First-principles data

AgSnTeO$_6$ in #15 / r²SCAN / largest spin moment within a sphere: 0.46 μB / mean spin splitting in the top 1 eV of filled states: 0.041 eV / mean spin splitting in the bottom 1 eV of empty states: 0.076 eV / best other order less best altermagnet: -4.0 meV per magnetic atom
VPdAu2 in P21/m / r²SCAN / largest spin moment within a sphere: 2.11 μB
MnCoIrGa in #216 / r²SCAN / largest spin moment within a sphere: 3.57 μB
Ca$_2$InMoO$_6$ in #12 / r2SCAN+U / largest spin moment within a sphere: 0.53 μB
CsRbGd2Te4 (cesium rubidium gadolinium telluride) in P-6m2, hexagonal / r2SCAN+rVV10 / largest spin moment within a sphere: 7.03 μB / best other order less best altermagnet: -1.4 meV per magnetic atom
MnAs$_2$ in #58 / r²SCAN / largest spin moment within a sphere: 3.26 μB / best other order less best altermagnet: -93 meV per magnetic atom
SrCo$_2$AsN in #63 / r²SCAN / largest spin moment within a sphere: 1.43 μB / best other order less best altermagnet: -60 meV per magnetic atom
AgPtF$_4$ in #140 / r²SCAN / largest spin moment within a sphere: 0.47 μB / best other order less best altermagnet: -13 meV per magnetic atom
Ni7UO2(BO4)2(BO3)2 in Pnnm / r2SCAN+U / largest spin moment within a sphere: 1.69 μB / mean spin splitting in the top 1 eV of filled states: 0.002 eV / mean spin splitting in the bottom 1 eV of empty states: 0.00 eV / best other order less best altermagnet: -0.6 meV per magnetic atom
CrW2Se4S2 in Pc / r2SCAN+rVV10 / largest spin moment within a sphere: 1.94 μB
MgMnTe$_2$ in #115 / r2SCAN+rVV10 / largest spin moment within a sphere: 4.36 μB
Li$_2$MnV(PO$_4$)$_2$(OH)$_2$ in #2 / r2SCAN+U / largest spin moment within a sphere: 3.42 μB